1. K2SnCl6 (space group P21/c), +2.4% biaxial strain in the (010) plane, other dimensions held: PET-OMat-S (machine-learned potential) E(ε) − E(0) 1.890 meV atom⁻¹, average of the two in-plane principal stresses (tension taken as positive) 0.380 GPa
2. cubic rubidium hexabromostannate, +3% biaxial strain in (110), no Poisson relaxation: LDA E(ε) − E(0) 9.487 meV atom⁻¹, average of the two in-plane principal stresses (tension taken as positive) 1.521 GPa